Within G0W0@ωB97X-D3(BJ)//ωB97X-D3(BJ), gaseous Ru(acac)2(CO)2 (name: bis(acetylacetonato)dicarbonylruthenium) (remark: not checked against measurements) is found to have a binding energy of occupied level 13, counted from the highest, with levels of like energy grouped of 13.6 eV, a binding energy of occupied level 14, counted from the highest, with levels of like energy grouped of 13.7 eV, a binding energy of occupied level 15, counted from the highest, with levels of like energy grouped of 13.9 eV, a binding energy of occupied level 16, counted from the highest, with levels of like energy grouped of 14.2 eV, a binding energy of occupied level 17, counted from the highest, with levels of like energy grouped of 14.4 eV and a binding energy of occupied level 18, counted from the highest, with levels of like energy grouped of 14.8 eV.
The ligand transfer F* + Al(CH3)3 → CH3* + AlF(CH3)2, which hands CH3 to a top Zr atom (originally bonded to 6 F) on β-ZrF4 (-111) surface (1.80 nm² cell) was studied in ωB97M-V//r2SCAN+rVV10 (remark: not checked against measurements), where its binding energy of the reactant on the surface before reaction (negative if bound) equals -0.78 eV, its reaction energy from the separated reactants to the separated products equals 0.33 eV, its ΔE_rxn (separated reactants → adsorbed products, before desorption) equals -1.20 eV and its product desorption energy equals 1.53 eV.
Vacancy-mediated Re diffusion in vanadium aluminum carbide (P63/mmc) (on Al's site, paired with a vacancy of Al) was studied in RPBE on r2SCAN geometries (remark: the same calculation in r2SCAN missed its lab check), where its activation energy of diffusion at a fixed vacancy concentration equals 1.38 eV.
Within harmonic transition-state theory on optB88-vdW//rev-vdW-DF2, the reaction SiH4* + F* → SiH3* + HF* on Ir(211) precovered with 12.8 F per nm² (1.09 nm² cell) (remark: the same calculation in rev-vdW-DF2 missed its lab check on clean surfaces' barriers; the layer rearranges into a higher form than its reference, and a lower one may exist; a pose with a barely broken bond is lower; an adsorbed state may be short-lived; it may split as it lands) is found to have a log10 of the forward rate coefficient in s⁻¹ per surface site at 200 °C, for unit coverages of the reactants of 6.4, a log10 of the forward rate coefficient in s⁻¹ per surface site at 300 °C, for unit coverages of the reactants of 7.6 and a log10 of the forward rate coefficient in s⁻¹ per surface site at 400 °C, for unit coverages of the reactants of 8.4.
Within HSE, the (F_O–Hf_Si) defect complex in quartz (silica) (P3221) (charge 0, spin 1/2, about C1 symmetry, nucleus: O with 2 Si at 1.62 Å, 1.62 Å from the atom with the most spin, the lower in isotropic coupling's size of 2 such) (remark: this charge is never the stable one) is found to have a local p-channel spin population (PAW-sphere projection) of 0.017 electrons.
the Al-decorated Σ5 (210)[001] symmetric tilt grain boundary in bcc W (substituting for W, 1.11 solute atoms per nm²) was studied in r2SCAN + Landauer transport (remark: this method missed its lab check on pure metals' clean boundaries; may not be converged), where its additional specific resistance due to the solute equals 0.14 fΩ m², its ASR (area-specific resistance) equals 1.55 fΩ m², its electron reflection coefficient R (mean) equals 56.9 % and its areal Landauer conductance equals 0.3669 ×10¹⁵ S/m².
Within r²SCAN, diamond (Fd-3m) with B on 0.781% of the C sites (1.4×10²¹ cm⁻³) (periodic array of neutral dopants, at the undoped r2SCAN lattice) is found to have an average linear lattice strain if the cell were allowed to relax of 0.081 % and a dopant lattice expansion coefficient β = (Δa/a)/N of 0.58 Å^3.
Within r²SCAN, the metal atom (of those within 4 Å) whose 1s level changes most at an O vacancy (charge +2) in amorphous In-Ga-Zn-O (In:Ga:Zn = 3:2:1) (remark: such values missed their lab check; a learned potential made the glass; most sites include a lasting rearrangement of the glass) is found to have an arithmetic mean of the unsigned ⁶⁷Zn quadrupole couplings C_Q (eQV_zz/h) at 9 such zinc sites of 39.6 MHz, an unsigned ⁶⁷Zn QCC (C_Q), min. over 9 Zn sites of 19.3 MHz, a ⁶⁷Zn C_Q magnitude (max of 9 Zn sites) of 49.5 MHz, a standard deviation (1σ) of the magnitude of the ⁶⁷Zn quadrupolar coupling constant C_Q over 9 Zn sites of 11.7 MHz, a size of the quadrupole coupling C_Q of ⁶⁷Zn, mean over the 4 sites where it's bonded to 3 O of 47.7 MHz and a size of the quadrupole coupling C_Q of ⁶⁷Zn, mean over the 4 sites where it's bonded to 4 O of 36.6 MHz.
Within r²SCAN, interstitial Ni at the As core of the 60° perfect dislocation in gallium arsenide (F-43m) (Burgers vector 1/2⟨110⟩, line along ⟨110⟩, glide plane (111), core structure: glide set, with a 5/7 ring and a single period, one defect per 16.0 Å of line) is found to have a d_NN(Ni) at the dislocation core, q = 0 of 2.20 Å, a Löwdin Q(Ni), core site, charge state 0 of 0.50 e, a distance of the lowest-energy site from the dislocation core centre, charge state 0 of 0.5 Å and a ΔV/V (Voronoi) of its most favorable site in the clean core (q = 0) of 0.3 %.
Within HISS, substitutional Cl on the O site in amorphous Ga-Zn-O (Ga:Zn = 1:2) (remark: a learned potential made the glass; not checked against measurements; a lower hop is often missed; one hop doesn't show how mobile it is) is found to have a σ(E_m,min) over sites, Cl single hop, q = +1 of 0.65 eV.
A surface O atom (bonded to Cu, and to C and Zn of the adsorbate; 1.1 Å above the adsorbate-free surface's top heavy atom) beside reacted ZnEt2 (split into C2H5Zn (on Cu and O) and C2H5O (with O from the slab, with no bond to the surface)) on pristine Cu2O(111) (coverage 0.81 per nm²) was studied in HSE06 ΔSCF on r2SCAN+rVV10 geometries (remark: its lab check passed, but had no case like this; another termination may be more stable; the surface is metastable, as it has a lower form; includes a rearrangement of the slab; other products may be lower), where its E_B(O 1s) (adsorbate-free surface E_vac = 0, calibrated to one experimental line) equals 536.64 eV and its O 1s binding energy shift relative to the substrate peak equals 0.97 eV.
a 5-atom Fe cluster on a free monolayer of MoS2, with one top S in 16 missing (lowest heaped or upright form) was studied in r2SCAN+rVV10, where its shortest Fe-Fe bond length in the cluster equals 2.30 Å, its nearest-neighbor distance to a surface S atom equals 2.24 Å, its overall charge state of the cluster from Bader charge analysis equals 1.56 e, its net Hirshfeld spin moment of the cluster equals 14.3 μ_B and its adhesion energy relative to the free cluster frozen in its supported geometry (positive = bound) equals 6.48 eV.
Within harmonic transition-state theory on optB88-vdW//rev-vdW-DF2, Ru(dmpd)2* → Ru(CH3C(CH)CHC(CH2)CH3)(dmpd)* + H* on Ru(10-15) with 5.9 CO nm⁻² preadsorbed (1.69 nm² cell, dmpd: 2,4-dimethylpentadienyl) (remark: the same calculation in rev-vdW-DF2 missed its lab check on clean surfaces' barriers; any barrier to entering the layer is left out; may be too fast, as any rise to the separated fragments isn't counted) is found to have a log10 of the reactive sticking coefficient at 300 °C, neglecting site blocking by the layer of 0.0.
Within DLPNO-CCSD(T)/CBS//B3LYP-D4 plus ωB97M-V/SMD solvation, the water-phase oxidation of Si-Si in the silicon model cluster SiH(SiH3)(OH)-SiH3 by H2O2 with the F⁻ anion (3 further explicit waters, etchant at 1 mol/L, its parts already together, multistep oxidation) (remark: this method missed its lab check; the change with temperature is unreliable) is found to have a decadic logarithm of the Eyring–Polanyi rate per bond in s⁻¹ at 80 °C with the pre-formed etchant complex at 1 mol dm⁻³ of 2.2.
Within DD-PBE0 on HSE06 geometries, the (Sc_Al–V_N) defect complex in wurtzite aluminum nitride (charge +2, spin 1/2, about Cs symmetry, nucleus: Al with 3 N at 1.82 to 1.84 Å, 3.43 Å from the atom with the most spin) (remark: the isotropic part lacks core polarization) is found to have an isotropic hyperfine parameter a for ²⁷Al of -8.27 MHz and an axial part b of the aluminum-27 hyperfine interaction (A∥ = A_iso + 2b) of 1.84 MHz.
Within HSE, the (Bi_Ge–V_Ge) defect complex in diamond-cubic germanium (Fd-3m) (at the measured lattice, charge -2, spin 1/2, about Cs symmetry, nucleus: Ge with 4 Ge at 2.45 to 2.46 Å, 4.24 Å from the atom with the most spin, mean of 2 alike) (remark: probably depends on the cell's size; sensitive to the k-mesh) is found to have a Voronoi atomic spin population ρ of 0.017 electrons, an atomic s spin population ρ_s (PAW sphere) of 0.001 electrons and a local p-channel spin population (PAW-sphere projection) of 0.010 electrons.